Computed values

An O atom (bonded to 2 In, 1 Ga and 1 Zn; 1.92 Å from the defect) at interstitial H (charge +1; as a hydroxyl; nearest metals Zn at 2.3 Å, Zn at 2.4 Å, In at 2.6 Å, Zn at 2.7 Å and Ga at 2.9 Å) in low-density non-crystalline InGaZnO<sub>4</sub> (mass density 4.75 g/cm³) was studied in r2SCAN meta-GGA (remark: not checked against measurements; a learned potential made the glass; without the cell's charged background, about 0.2 eV higher per unit of positive charge; with the core hole its sign may differ), where its initial-state O 1s core-level shift (CLS) from the mean O binding energy in the defect-free film equals 0.10 eV and its O 1s BE shift (initial state only, same atom, defective minus pristine) equals 0.21 eV.